DFT results

Task: estimate the rMS-RPBEl result for LiCa2AsO (space group P4/mmm, tetragonal).
Answer: calculated minimum vertical band gap 0.746 eV

Task: estimate the DD-PBE0 result for GaAl2P3 (space group P3m1) (at 4 GPa).
Answer: calculated minimum vertical band gap 3.039 eV